{"formula": "amorphous Ga-Zn oxide (Ga:Zn = 2:1)", "case": "O atom (bonded to 1 Ga and 3 Zn at 1.91 to 2.23 Å), defect-free, quenched sample 3", "xc": "r²SCAN", "remark": "such values missed their lab check; a learned potential made the glass", "quadrupole coupling C_Q of ¹⁷O [MHz]": 3.05, "field-gradient asymmetry η": 0.72}
{"formula": "hydroxyl-terminated wurtzite ZnO(0001) with bridging OH at a surface density of 5.6 nm⁻²", "case": "O atom (bonded to C, and to Zn of the surface; O-C 1.17 Å, O-surface Zn 2.27 Å) of intact adsorbed Mo(CO)6, at a coverage of 0.92/nm²", "xc": "PBEsol ΔSCF on r2SCAN+rVV10 geometries", "remark": "not checked against measurements; the slab has an unscreened polarization field; a bond of the surface opens", "core-level O 1s binding-energy shift (relative to O bonded to C in gaseous hexacarbonylmolybdenum) [eV]": -3.65}
{"formula": "elementary step NH3* → NH2* + H* on CO-covered Ru(0001) with 9.8 preadsorbed CO per nm²", "case": "slab area 1.02 × 10⁻¹⁴ cm² per cell", "xc": "r2SCAN+rVV10//rev-vdW-DF2", "remark": "the same calculation in rev-vdW-DF2 missed its lab check on clean surfaces' barriers; any barrier to entering the layer is left out", "energy of the transition state relative to the gas-phase reactant [eV]": -0.04}
{"formula": "amorphous Ga-Zn oxide (Ga:Zn = 1:5)", "case": "O atom (bonded to 1 Ga and 2 Zn at 1.79 to 1.90 Å), defect-free, quenched sample 4", "xc": "r²SCAN", "remark": "such values missed their lab check; a learned potential made the glass", "quadrupole coupling C_Q of ¹⁷O [MHz]": 5.15, "field-gradient asymmetry η": 0.57}
{"formula": "a-InGaO (In:Ga = 1:2)", "case": "O atom (neighbours Ga at 1.80 Å (which has 4 O), Ga at 1.86 Å (4 O), In at 2.22 Å (5 O)), pristine, quenched model 8", "xc": "r²SCAN", "remark": "not checked against measurements; a learned potential made the glass", "initial-state O 1s binding-energy shift (relative to its element's mean in the defect-free film) [eV]": -0.22}
{"formula": "amorphous In-Ga-Zn oxide (In:Ga:Zn = 2:1:2)", "case": "Ga atom (bonded to 5 O; 3.70 Å from the defect) at interstitial H (charge -1; as H on metal; nearest metals In at 1.8 Å, Zn at 1.9 Å, Ga at 2.7 Å, Zn at 2.8 Å and In at 3.6 Å)", "xc": "HSE06 on r2SCAN geometries", "remark": "such values missed their lab check; a learned potential made the glass; usually not the lowest form at this charge; includes a lasting rearrangement of the glass; the sign means little, as η is near 1", "quadrupole coupling C_Q of ⁷¹Ga [MHz]": 16.2}
{"formula": "RuTi", "sg": "Pm-3m", "case": "Nb diffusing by the vacancy mechanism, on the Ti sublattice, in a pair with one Ti vacancy", "xc": "r²SCAN", "Bader charge of Nb (in the lowest state) [e]": 1.18, "magnetic moment of Nb (in the lowest state) [μB]": 0, "relaxation volume (in the lowest state) [Å³]": -3.6, "shortest Nb-Ru distance (in the lowest state) [Å]": 2.62, "shortest Nb-Ti distance (in the lowest state) [Å]": 3.08}
{"formula": "missing Si atom near the SiO2/4H-SiC(11-20) interface", "case": "on the 4H-SiC side, 3.8 Å from interface 1, site with 4 C nearest neighbors", "xc": "HSE06", "remark": "one site in one model; the defect moves or rebonds away from this site", "net spin moment (charge state 0) [μB]": 2, "shortest distance across the vacancy, C-C (charge state 0) [Å]": 1.55, "largest Hirshfeld spin of one atom, on C (charge state 0) [μB]": 0.47}
{"formula": "Co(PF3)4* → Co(PF3)3* + PF3* on Co/Si-terminated CoSi2(110)", "xc": "harmonic transition-state theory on RPBE//rev-vdW-DF2", "log10 of the forward rate constant in s⁻¹ (200 °C)": 1.2, "log10 of the forward rate constant in s⁻¹ (300 °C)": 2.9, "log10 of the forward rate constant in s⁻¹ (400 °C)": 4.1, "log10 of the backward rate constant in s⁻¹ (300 °C, per site at unit coverages)": -18.7}
{"formula": "Si diffusion along the Σ5 (210)[001] symmetric tilt grain boundary in fcc Ir", "xc": "RPBE", "remark": "the same calculation in r2SCAN missed its lab check", "activation energy including any defect formation (along [001]) [eV]": 2.04, "activation energy including any defect formation (along [1-20]) [eV]": 2.39, "activation energy in the easiest direction minus the bulk's [eV]": -0.95, "activation energy in the easiest direction minus the bulk's, plus the segregation energy [eV]": -2.15}
{"formula": "aqueous cleavage of the Ge-Ge bond of Ge(OGeH3)3-GeH3 (a cluster model of germanium under its native oxide) by F⁻", "case": "3 additional explicit water molecules, 1 M etchant, associative mechanism", "xc": "ωB97M-V/C-PCM//B3LYP-D4", "remark": "this method missed its lab check", "Gibbs energy of the product complex relative to the separated reactants (25 °C) [kJ/mol]": 6.8}
{"formula": "zinc-blende SiGe", "sg": "F-43m", "case": "Si monovacancy next to Si-site Ga (VSi–GaSi), an ordered alloy, charge 0, spin 1/2, about C1 symmetry, nucleus: Ga with 4 Ge at 2.42 to 2.56 Å, part of the defect, 4.38 Å from the atom with the most spin", "xc": "DD-PBE0 on HSE06 geometries", "remark": "rough, as it's sensitive to the k-mesh; the isotropic part lacks core polarization", "isotropic ⁶⁹Ga hyperfine coupling a [MHz]": -7.79, "axial ⁶⁹Ga hyperfine coupling b (A∥ = a + 2b) [MHz]": 2.42}